DFT results

1. Fr₂VBr₆ (space group Fm-3m), In at the vanadium position, 1 in 4: GGA-PBEsol substitution energy 0.54 eV
2. NbNi₉Si₂ (space group P4/mmm), Sb at the Si position, 1 in 8: optB86b-vdW (remark: doubtful: it includes the strain energy of another functional's geometry) substitution energy 1.51 eV
3. Ca₃GeS₄ (space group Pmm2), P at the S position (next to 2 Ca and 4 Ge), 1 in 16: MACE-MPA-0 (machine-learned potential) substitution energy 1.33 eV
4. CeMnNi₄ (space group F-43m), Y at the Ce position, 1 in 4: MACE-MPA-0 (machine-learned potential) substitution energy 0.01 eV
5. AgAl5 (space group P-3m1), Pb substituting for Al (site 1 of 3), 1 in 20: MACE-MPA-0 (machine-learned potential) substitution energy 1.39 eV
6. Ba₂IrO₄ (space group I4/mmm), Si at the O position (next to 1 Ir), 1 in 20: HSE06 substitution energy 6.24 eV
7. Cu₂C₃S₃ (space group P-1), Al at the C position (site 1 of 3), 1 in 12: GGA-PBEsol substitution energy 0.48 eV
8. YScIn₂N₄ (space group P2/m), Pb at the Sc position, 1 in 4: AM05 (remark: doubtful: it includes the strain energy of another functional's geometry) substitution energy 5.99 eV